First-principles data

* WTiSiC3 (P3m1): PBEsol volume 11.9 Å³ per atom
* Cu3Au-type Au₃Li: LDA density of states within about 0.2 eV of the Fermi level 0.326 states/eV per atom, mean Fermi velocity 7.365 10⁵ m/s
* tetragonal Rb₂RuClBr₅ (I4mm): PBEsol transverse speed of sound in a polycrystal 1.234 km/s, elastic Debye temperature 132.4 K
* cubic Sr₃AsBr₃ (Pm3̄m): PET-OMAD-S+D3(BJ) (machine-learned potential) volume 32.4 Å³ per atom